DFT results

NiTa2Se6, P substituting for Se (site 2 of 3) in a sheet, 1 in 18 | r²SCAN+SOC (remark: doubtful) | WF: 5.5 eV
PoGa2Se4 (I4/m, #87), (100) face, 11.3 Å film | OFR2 | calculated band gap: 1.0 eV
Nb3WSi2C6 (P3m1, #156), point defect Ta_Nb (site 1 of 3), 1 in 9 | r2SCAN meta-GGA | electronic DOS in a window of about ±0.4 eV centered on the Fermi energy: 0.400 states/eV per atom
cubic CaZrF6, (001) face, 12.8 Å film | DFT-LDA | IP: 9.4 eV
CuPdBiSe3 (P212121, #19), (010) face, 7.9 Å film | HSE12 | electron affinity: 4.7 eV
MgYSn2 (I4/mmm, #139) | MACE-MPA-0 (machine-learned potential) | formation energy: -0.4 eV per atom
Bi2Te (P-3m1, #164), point defect Sn_Bi (site 2 of 3), 1 in 24 | LAK (remark: doubtful: it includes the strain energy of another functional's geometry) | substitution energy E_sub: -0.1 eV
WMo3S2Te6 (Imm2, #44), neutral point defect W_i, 24-atom cell, from the pure elements | MACE-MPA-0 (machine-learned potential) (remark: doubtful: it includes the strain energy of another functional's geometry) | formation enthalpy: 3.0 eV